1. cubic O3SrTi (Pm-3m), -1.5% strain along the [001] axis, no transverse cell relaxation: PET-OMat-S (machine-learned potential) total energy per atom referenced to zero strain 2.834 meV atom⁻¹, σ_uniaxial (tensile > 0) -5.044 GPa
2. 2H-Si0.5Ge0.5, +2.4% uniaxial deformation along [11-20]: GFN1-xTB (tight binding) total energy per atom referenced to zero strain 4.267 meV atom⁻¹, σ_uniaxial (tensile > 0) 2.414 GPa
3. monoclinic GeSi3Ti2V2 (Pm), +1.2% uniaxial deformation along [100]: MACE-MPA-0 (machine-learned potential) total energy per atom referenced to zero strain 1.639 meV atom⁻¹, σ_uniaxial (tensile > 0) 3.041 GPa
4. orthorhombic GeN2Zn, (001)-plane biaxial strain: +4.5%, cell clamped out of plane: MACE-MPA-0 (machine-learned potential) total energy per atom referenced to zero strain 56.49 meV atom⁻¹, average in-plane stress (tensile positive) 14.96 GPa